- crystalline HfZrC2 on amorphous HfO2: r2SCAN (remark: a learned potential made the glass; this method failed its lab check) gate electrode EWF 4.595 eV
- Cmc21 Bi2SiO5(110) on I-42d MgGeAs2(110): r2SCAN+rVV10 with HSE06 band edges band offset VBM(film) − VBM(substrate) -2.68 eV